First-principles data

When RuCl4 + Al(C2H5)3 → Ru(C2H5)Cl3 + Al(C2H5)2Cl (gas-phase ligand exchange) is calculated with ωB97X-D3(BJ) (ωB97X-V for some structures) (remark: a ground state's spin is unsure), the transition-state entropy at 298 K and 1 bar (relative to the separated reactants, singlet path) is -180.0 J/(mol K) and the zero-point contribution to the transition-state enthalpy (relative to the separated reactants, singlet path) is 2.3 kJ/mol.